Computed values

| Compound | Symmetry | Case | Functional | Remark | Result |
|---|---|---|---|---|---|
| C10H8N2S | P-1, No. 2 | - | HISS | - | mean electron effective mass 2.42 m_e |
| Zr2NiGeSi | C2/m, No. 12 | - | GGA-PBEsol | - | bulk modulus 161 GPa |
| cytosine monohydrate (C4H7N3O2) | P21/c | - | HSE06+D3 | doubtful | mean electron effective mass 6.92 m_e |
| Ga2Al5P7 | R3m, No. 160 | uniaxial [11-20] strain of +1% | r²SCAN | - | hole mass (harmonic mean over directions) 0.380 m_e; energy relative to the unstrained cell 0.862 meV/atom; uniaxial stress, positive in tension 1.376 GPa |
| Zn3Hg3Se5Te | C2/m | - | LDA | - | calculated band gap 0.00 eV |
| In3Al3P2As4 | P3m1 | +0.75% biaxial strain in the (0001) plane | GGA-PBEsol | - | mean electron effective mass 0.06 m_e |
| Zr2FeSi2 | C2/m, No. 12 | uniaxial [001] strain of -0.5% | HSE | - | density of states within about 0.2 eV of the Fermi level 0.282 states/eV per atom; energy relative to the unstrained cell 0.289 meV/atom; uniaxial stress, positive in tension -1.319 GPa |
| copper peroxide (CuO2) | I4_1/amd, No. 141 | - | SevenNet-0 (machine-learned potential) | doubtful: it includes the strain energy of another functional's geometry | formation energy -0.06 eV/atom |